Simulation summary

DFT (r2SCAN) gives GaAlN₂ (P3m1) a K/μ of 1.67, a compressional wave velocity of 8.80 km/s, a v_t of 5.08 km/s, a v_m of 5.64 km/s, a characteristic Debye temperature Θ of 757 K and an amorphous limit of the lattice thermal conductivity of 2.1 W m⁻¹ K⁻¹.
hybrid DFT (HSE06) predicts that Tl₂TeBr₂Cl₄ (I4/m) has a calculated min. direct gap of 3.23 eV, a calculated E_gap with SO coupling of 2.78 eV and a calculated SOC-corrected minimum direct gap of 3.10 eV.
hybrid DFT (HSE06) predicts that CsMgNpF₆ (Imma) has a calculated min. direct gap of 3.84 eV.
DFT (r2SCAN) predicts that Y₅Ga₂Si₂ (Cmce) has a N_4d(E_F) of Y in states/(eV·Y atom) of 0.99, a N_4s(E_F) of Ga in states/(eV·Ga atom) of 0.034, a N_4p(E_F) of Ga in states/(eV·Ga atom) of 0.80 and a N_3p(E_F) of Si in states/(eV·Si atom) of 0.25.
r2SCAN+U predicts that MgMnB₂O₅ (P-1) has a mean-field ordering temperature of 57 K, a Weiss constant θ of -61 K, a magnon band width of 6.1 meV and a maximum spin wave speed c_max of 2.8 km/s.
DFT (r2SCAN) gives CaAu₂ZnAl (I-4m2) a volume of 20.1 Å³/atom.
r2SCAN+U+rVV10 gives Tl3Cu2Br2Cl5 (I4/mmm) a density of states at the Fermi energy including spin-orbit interaction of 0.16 per eV per atom.
DFT (r2SCAN) predicts that the 119Sn Mössbauer spectrum of La₃Cu₂Sn₇ (Cmmm) has an average isomer shift relative to CaSnO₃ or SnO₂ of 2.15 mm/s.